First-principles data

Compound & Space group & Theory & Remark & Formation energy [eV/atom] \\
\hline
HfTiNbGa & P4mm & GGA-PBEsol & - & -0.28 \\
Sr$_4$AsSe$_2$I & P2/m & WC & doubtful: it includes the strain energy of another functional's geometry & -1.76 \\